First-principles data

orthorhombic RaAg (Cmcm), (0 1 0) facet by r2SCAN => electron work function 2.17 eV
Mn5H2F8 (C2/m) by r2SCAN+U => theoretical band gap 3.07 eV